First-principles data

When AcBiPa2O8 (Pmmm) is calculated with DFT-r2SCAN, the mean Bader basin volume (Bi) is 16.9 Å³, the mean Bader basin volume (Ac) is 19.8 Å³, the mean Bader basin volume (Pa) is 15.4 Å³ and the mean Bader basin volume (O) is 12.9 Å³.
We ran DFT-r2SCAN on NaNd(SeO4)2 (I-4m2) and found that its mean electron mass is 0.57 m_e.